{"formula": "Cu4SO3", "case": "two-dimensional crystal", "xc": "MACE-MPA-0 (machine-learned potential)", "remark": "doubtful: the cell and its end members may not have kept one structure", "mixing energy relative to isostructural CuO and CuS sheets [meV/atom]": 89.96}